Computed values

When the reaction SiH4(g) → SiH3* + H* (dissociative adsorption) at the two atoms of the upper terrace's last dimer (bare Si and bare Si) on clean Si(001)-(2×1) terraces separated by rebonded SB steps (4.73 nm² cell) is calculated with rev-vdW-DF2//r2SCAN+rVV10 (remark: r2SCAN+rVV10 missed its lab check on barriers; the steps were kept buckled, though a level form with spins is lower in some methods), the activation barrier (from the adsorbed state) is 0.43 eV, the transition-state energy (relative to the separated reactants) is 0.02 eV, the reverse barrier is 1.94 eV and the overall barrier (largest rise from any state to a later one) is 0.43 eV.
When interstitial C in wurtzite AlN (P63mc) (charge +2, no free-carrier scattering, 1e20 defects/cm³, averaged over directions) is calculated with HSE06 (partly with r2SCAN force constants) + T-matrix and Boltzmann transport (remark: the same calculation in r2SCAN missed its lab check on dopants that give free carriers; the defect's scattering is probably a little low; from a small supercell, whose images affect the defect strongly; rough, as a distortion around the defect is nearly unstable), the lattice thermal conductivity at 200 K is 132 W/(m K), the lattice thermal conductivity at 400 K is 84.3 W/(m K) and the lattice thermal conductivity at 600 K is 63.9 W/(m K).
When the surface dissociation step CH3CHCH* + * → CH2CHCH* + H* on Hf/N-terminated HfN(100) is calculated with rev-vdW-DF2 (remark: not checked against measurements; the program warned about an electronic state), the reaction energy (each species adsorbed separately) is -0.15 eV.
We ran r²SCAN on Ru (P63/mmc, No. 194) (in shear on (10-10) along [0001], other stresses relaxed) and found that its distance between the Ru-Ru neighbours that the load stretches most (at 0% shear strain) is 2.641 Å, its distance between the Ru-Ru neighbours that the load stretches most (at 1.4% shear strain) is 2.659 Å, its distance between the Ru-Ru neighbours that the load stretches most (at 3.5% shear strain) is 2.689 Å, its distance between the Ru-Ru neighbours that the load stretches most (at 7% shear strain) is 2.746 Å, its distance between the Ru-Ru neighbours that the load stretches most (at 10.5% shear strain) is 2.823 Å and its distance between the Ru-Ru neighbours that the load stretches most (at 12.2% shear strain) is 2.872 Å.